DFT results

- InGa5Se6, nanosheet: PBE0@PBE computed bandgap energy 3.48 eV
- Sr2ZrTiO6 [I4/m], Nb dopant on a Zr site (NbZr), 1/4 substitution: SevenNet-l3i5 (machine-learned potential) energy of substitution 2.04 eV